r2SCAN-D4//ωB97X-D3(BJ) predicts that the gas-phase dissociative ionization e⁻ + InMe(iBu) → In(iBu)⁺ + CH3 + 2 e⁻ (remark: not checked against measurements) has a 0 K thermochemical threshold energy of 7.77 eV.
r2SCAN-D4//ωB97X-D3(BJ) predicts that the gas-phase dissociative ionization e⁻ + BH3(OMe2) → BH2(OMe2) + H⁺ + 2 e⁻ (remark: not checked against measurements) has a 0 K thermochemical threshold energy of 17.75 eV.
CCSD(T)//ωB97X-D3(BJ) gives the appearance of H⁺ from gaseous CF3CH2CF3 under electron impact (co-products: CF3CHCF3 + 2 e⁻) (parent molecule: 1,1,1,3,3,3-hexafluoropropane) a 0 K thermochemical threshold energy of 18.11 eV.
CCSD(T)//ωB97X-D3(BJ) predicts that the gas-phase dissociative electron attachment e⁻ + CF3COMe → CF3 + CH3CO⁻ (parent molecule: 1,1,1-trifluoroacetone) (remark: not checked against measurements) has a 0 K thermochemical threshold energy of 3.20 eV.
ωB97M-V//ωB97X-D3(BJ) predicts that the electron-induced heterolytic cleavage MoCl4Br → MoCl4⁺ + Br⁻ in the gas phase (remark: not checked against measurements) has a 0 K thermochemical threshold energy of 6.74 eV.
ωB97M-V//ωB97X-D3(BJ) gives the gas-phase dissociative electron attachment e⁻ + HfCl(NMe2)2 → HfCl(NMe2) + NMe2⁻ (remark: not checked against measurements; the spin-orbit correction may lower a closed shell slightly too much) a 0 K thermochemical threshold energy of 3.32 eV.
ωB97M-V//ωB97X-D3(BJ) gives the gas-phase dissociative ionization e⁻ + ZrF4(PMe3) → ZrF3(PMe3) + F⁺ + 2 e⁻ (remark: not checked against measurements) a 0 K thermochemical threshold energy of 24.12 eV.
r2SCAN-D4//ωB97X-D3(BJ) gives the gas-phase dissociative ionization e⁻ + SiCpF2 → SiF2⁺ + Cp + 2 e⁻ (remark: not checked against measurements) a 0 K thermochemical threshold energy of 11.64 eV.
PBE0-D3(BJ)//ωB97X-D3(BJ) predicts that the gas-phase dissociative electron attachment e⁻ + HCHO → CH2 + O⁻ (remark: not checked against measurements) has a 0 K thermochemical threshold energy of 6.12 eV.
PBE0-D3(BJ)//ωB97X-D3(BJ) gives the gas-phase ion-pair formation e⁻ + Sn(OMe)3 → Sn(OMe)2⁻ + OCH3⁺ (rearranged) + e⁻ (remark: not checked against measurements) a 0 K thermochemical threshold energy of 7.77 eV.
r2SCAN-D4//ωB97X-D3(BJ) gives the reaction InCl2(OH)(g) + e⁻ → InCl2(g) + OH⁻(g) (remark: not checked against measurements) a 0 K thermochemical threshold energy of 1.71 eV.
PBE0-D3(BJ)//ωB97X-D3(BJ) gives the gas-phase dissociative ionization e⁻ + GeH2(iPr) → GeH(iPr) + H⁺ + 2 e⁻ (remark: not checked against measurements) a 0 K thermochemical threshold energy of 16.05 eV.
PBE0-D3(BJ)//ωB97X-D3(BJ) gives the reaction BF(OH2)(g) + e⁻ → B(OH2)⁻(g, weakly bound fragment complex) + F(g) (remark: not checked against measurements; the neutral has a lower form) a 0 K thermochemical threshold energy of 1.90 eV.
r2SCAN-D4//ωB97X-D3(BJ) gives gas-phase CO⁺ formation via e⁻ + Ru(C2H4)(CO)2 → Ru(C2H4)(CO) + CO⁺ + 2e⁻ (remark: not checked against measurements; a ground state's spin is unsure) a 0 K thermochemical threshold energy of 16.02 eV.
B2GP-PLYP-D3(BJ)//ωB97X-D3(BJ) gives the gas-phase dissociative electron attachment e⁻ + C2F → CF⁻ + C (parent molecule: fluoroethynyl radical) (remark: not checked against measurements) a 0 K thermochemical threshold energy of 4.68 eV.
ωB97M-V//ωB97X-D3(BJ) predicts that the gas-phase ion-pair formation e⁻ + InMe → In⁺ + CH3⁻ + e⁻ (remark: not checked against measurements) has a 0 K thermochemical threshold energy of 7.93 eV.
B2GP-PLYP-D3(BJ)//ωB97X-D3(BJ) predicts that the gas-phase electron-impact dissociative ionization e + TiF(OH)2 → TiF(OH)⁺ + OH + 2e (remark: not checked against measurements) has a 0 K thermochemical threshold energy of 12.44 eV.
r2SCAN-D4//ωB97X-D3(BJ) predicts that the gas-phase dissociative ionization e⁻ + HNEt2 → CH3CHNHCH2CH3⁺ + H + 2 e⁻ (parent molecule: diethylamine) has a 0 K thermochemical threshold energy of 8.96 eV.
CCSD(T)//ωB97X-D3(BJ) predicts that the loss of F⁻ from InF2Cl on gas-phase electron attachment to leave neutral InFCl (remark: not checked against measurements) has a 0 K thermochemical threshold energy of 1.15 eV.
PBE0-D3(BJ)//ωB97X-D3(BJ) gives the gas-phase dissociative electron attachment e⁻ + CH2=C=O → CO + CH2⁻ (parent molecule: ketene) (remark: not checked against measurements) a 0 K thermochemical threshold energy of 3.07 eV.
ωB97M-V//ωB97X-D3(BJ) predicts that the gas-phase dissociative ionization e⁻ + HfCpF → HfF + Cp⁺ + 2 e⁻ (remark: not checked against measurements; spin-contaminated) has a 0 K thermochemical threshold energy of 12.58 eV.
B2GP-PLYP-D3(BJ)//ωB97X-D3(BJ) gives the gas-phase EI fragmentation ReOBr + e⁻ → [ReO]⁺ + Br + 2e⁻ (remark: not checked against measurements; a ground state's spin is unsure) a 0 K thermochemical threshold energy of 12.99 eV.
ωB97M-V//ωB97X-D3(BJ) predicts that the electron-induced heterolytic cleavage CuF(OH) → Cu(OH)⁺ + F⁻ in the gas phase (remark: not checked against measurements) has a 0 K thermochemical threshold energy of 9.74 eV.
CCSD(T)//ωB97X-D3(BJ) predicts that the gas-phase EI fragmentation MoHF + e⁻ → [MoH]⁺ + F + 2e⁻ (remark: not checked against measurements) has a 0 K thermochemical threshold energy of 12.66 eV.